formula; symmetry; case; theory; result
La₆CoRh₂Ir; R3; Ir-193 Mossbauer data; DFT (r2SCAN); "nuclear quadrupole splitting of Ir -2.05 mm/s; principal component of the electric field gradient at the iridium site -13.3 ×10²¹ V/m²; Ir-site field-gradient asymmetry parameter 0.00"
TiIrSe₄; C2/m; Ir-193 Mossbauer data; r²SCAN+rVV10; "nuclear quadrupole splitting of Ir 2.26 mm/s; principal component of the electric field gradient at the iridium site 14.6 ×10²¹ V/m²; Ir-site field-gradient asymmetry parameter 0.08"
Mg₅IrPt₄; P4/mmm; Ir-193 Mossbauer data; DFT (r2SCAN); "nuclear quadrupole splitting of Ir 0.50 mm/s; principal component of the electric field gradient at the iridium site 3.24 ×10²¹ V/m²; Ir-site field-gradient asymmetry parameter 0.00"
YAu₂ZnGa; I4̄m2; Au-197 Mossbauer data; DFT (r2SCAN); "nuclear quadrupole splitting of Au -2.28 mm/s; principal component of the electric field gradient at the gold site -21.5 ×10²¹ V/m²; Au-site field-gradient asymmetry parameter 0.04"
Y₂AuZn₄Al₃; P4̄m2; Au-197 Mossbauer data; DFT (r2SCAN); "nuclear quadrupole splitting of Au -0.77 mm/s; principal component of the electric field gradient at the gold site -7.24 ×10²¹ V/m²; Au-site field-gradient asymmetry parameter 0.00"
CoIrSb2; P-3m1; 193Ir Mössbauer spectrum; DFT (r2SCAN); "nuclear quadrupole splitting of Ir -2.05 mm/s; principal component of the electric field gradient at the iridium site -13.3 ×10²¹ V/m²; Ir-site field-gradient asymmetry parameter 0.03"
NbPdAu; Pnma; Au-197 Mossbauer data; DFT (r2SCAN); "nuclear quadrupole splitting of Au -0.35 mm/s; principal component of the electric field gradient at the gold site -3.04 ×10²¹ V/m²; Au-site field-gradient asymmetry parameter 0.76"
Ti₂IrPd₂PtAl₂; P4̄m2; Ir-193 Mossbauer data; DFT (r2SCAN); nuclear quadrupole splitting of Ir 0.01 mm/s
Ti₁₂Nb₆Ir; R3̄; Ir-193 Mossbauer data; DFT (r2SCAN); "nuclear quadrupole splitting of Ir -0.49 mm/s; principal component of the electric field gradient at the iridium site -3.20 ×10²¹ V/m²; Ir-site field-gradient asymmetry parameter 0.00"
PtAu₂; P3̄m1; Au-197 Mossbauer data; DFT (r2SCAN); "nuclear quadrupole splitting of Au -0.24 mm/s; principal component of the electric field gradient at the gold site -2.28 ×10²¹ V/m²; Au-site field-gradient asymmetry parameter 0.00"
HfAuSi; Pnma; Au-197 Mossbauer data; DFT (r2SCAN); "nuclear quadrupole splitting of Au 1.21 mm/s; principal component of the electric field gradient at the gold site 11.1 ×10²¹ V/m²; Au-site field-gradient asymmetry parameter 0.41"
BaAuInSn₂; Imm2; Au-197 Mossbauer data; DFT (r2SCAN); "nuclear quadrupole splitting of Au -0.33 mm/s; principal component of the electric field gradient at the gold site -2.82 ×10²¹ V/m²; Au-site field-gradient asymmetry parameter 0.85"
Ti₂Rh₅Ir; Amm2; Ir-193 Mossbauer data; DFT (r2SCAN); "nuclear quadrupole splitting of Ir -0.83 mm/s; principal component of the electric field gradient at the iridium site -5.32 ×10²¹ V/m²; Ir-site field-gradient asymmetry parameter 0.24"
CaAu₄Al₄; P4₂/nmc; Au-197 Mossbauer data; DFT (r2SCAN); "nuclear quadrupole splitting of Au -1.99 mm/s; principal component of the electric field gradient at the gold site -18.8 ×10²¹ V/m²; Au-site field-gradient asymmetry parameter 0.09"
AuNb(PO₄)₂; C2/m; Au-197 Mossbauer data; DFT (r2SCAN); "nuclear quadrupole splitting of Au -3.34 mm/s; principal component of the electric field gradient at the gold site -31.4 ×10²¹ V/m²; Au-site field-gradient asymmetry parameter 0.16"
Ti₂Mn₂Ir₂GaAl; C222; Ir-193 Mossbauer data; DFT (r2SCAN); "nuclear quadrupole splitting of Ir -0.40 mm/s; principal component of the electric field gradient at the iridium site -2.50 ×10²¹ V/m²; Ir-site field-gradient asymmetry parameter 0.40"
Ni₄AuZn₃; Pmma; Au-197 Mossbauer data; DFT (r2SCAN); "nuclear quadrupole splitting of Au -0.32 mm/s; principal component of the electric field gradient at the gold site -2.92 ×10²¹ V/m²; Au-site field-gradient asymmetry parameter 0.43"
TiNiAu₂; Pmmn; Au-197 Mossbauer data; DFT (r2SCAN); "nuclear quadrupole splitting of Au -0.55 mm/s; principal component of the electric field gradient at the gold site -4.86 ×10²¹ V/m²; Au-site field-gradient asymmetry parameter 0.67"
Co₃Ir; P6₃/mmc; Ir-193 Mossbauer data; DFT (r2SCAN); "nuclear quadrupole splitting of Ir 0.04 mm/s; principal component of the electric field gradient at the iridium site 0.29 ×10²¹ V/m²; Ir-site field-gradient asymmetry parameter 0.00"
BaIrAuGa₂; P4/mmm; Au-197 Mossbauer data; DFT (r2SCAN); "nuclear quadrupole splitting of Au -6.52 mm/s; principal component of the electric field gradient at the gold site -61.5 ×10²¹ V/m²; Au-site field-gradient asymmetry parameter 0.00"
Ba₂IrAl₂; R3̄m; Ir-193 Mossbauer data; DFT (r2SCAN); "nuclear quadrupole splitting of Ir 1.82 mm/s; principal component of the electric field gradient at the iridium site 11.8 ×10²¹ V/m²; Ir-site field-gradient asymmetry parameter 0.00"
MnIrSe₄; P2/m; Ir-193 Mossbauer data; r²SCAN+rVV10; "nuclear quadrupole splitting of Ir -1.48 mm/s; principal component of the electric field gradient at the iridium site -9.41 ×10²¹ V/m²; Ir-site field-gradient asymmetry parameter 0.36"
CaIrAuGa₂; P4/nmm; Ir-193 Mossbauer data; DFT (r2SCAN); "nuclear quadrupole splitting of Ir -0.87 mm/s; principal component of the electric field gradient at the iridium site -5.65 ×10²¹ V/m²; Ir-site field-gradient asymmetry parameter 0.00"
NbAuAl; P6̄m2; Au-197 Mossbauer data; DFT (r2SCAN); "nuclear quadrupole splitting of Au 1.25 mm/s; principal component of the electric field gradient at the gold site 11.7 ×10²¹ V/m²; Au-site field-gradient asymmetry parameter 0.00"
TlAuCl₂; R3̄m; Au-197 Mossbauer data; r²SCAN+rVV10; "nuclear quadrupole splitting of Au -3.73 mm/s; principal component of the electric field gradient at the gold site -35.1 ×10²¹ V/m²; Au-site field-gradient asymmetry parameter 0.00"
PrIr₂B₂; Fddd; Ir-193 Mossbauer data; DFT (r2SCAN); "nuclear quadrupole splitting of Ir 3.49 mm/s; principal component of the electric field gradient at the iridium site 21.6 ×10²¹ V/m²; Ir-site field-gradient asymmetry parameter 0.54"
Zr₃Rh₂IrZn₃; P6̄2m; Ir-193 Mossbauer data; DFT (r2SCAN); "nuclear quadrupole splitting of Ir 2.23 mm/s; principal component of the electric field gradient at the iridium site 14.5 ×10²¹ V/m²; Ir-site field-gradient asymmetry parameter 0.00"
Zr3Co2AuAl3; P-62m; 197Au Mössbauer spectrum; DFT (r2SCAN); "nuclear quadrupole splitting of Au 2.96 mm/s; principal component of the electric field gradient at the gold site 27.9 ×10²¹ V/m²; Au-site field-gradient asymmetry parameter 0.00"
CaAuSi₂; P2₁/m; Au-197 Mossbauer data; DFT (r2SCAN); "nuclear quadrupole splitting of Au 2.84 mm/s; principal component of the electric field gradient at the gold site 23.5 ×10²¹ V/m²; Au-site field-gradient asymmetry parameter 0.94"
Sc₅Ru₄Ir; P4/mmm; Ir-193 Mossbauer data; DFT (r2SCAN); "nuclear quadrupole splitting of Ir -0.30 mm/s; principal component of the electric field gradient at the iridium site -1.96 ×10²¹ V/m²; Ir-site field-gradient asymmetry parameter 0.00"
CsAuSeS₂; C2/c; Au-197 Mossbauer data; r²SCAN+rVV10; "nuclear quadrupole splitting of Au -5.85 mm/s; principal component of the electric field gradient at the gold site -55.0 ×10²¹ V/m²; Au-site field-gradient asymmetry parameter 0.12"
LaY₂Mg₃Ir₂Pt; Amm2; Ir-193 Mossbauer data; DFT (r2SCAN); "nuclear quadrupole splitting of Ir 3.00 mm/s; principal component of the electric field gradient at the iridium site 17.2 ×10²¹ V/m²; Ir-site field-gradient asymmetry parameter 0.92"